Simulation summary

regular C-C bond with added N near the SiO2/4H-SiC interface (polar faces, model 4), depth 1.1 Å in the 4H-SiC, SiO2 on Si-face (0001), interface 1 by TASK (remark: one site in one model; one charge is only metastable; the defect moves or rebonds away from this site; the same calculation in HSE06 missed its lab check) => transition level above valence band of 4H-SiC (+3/+2) -0.95 eV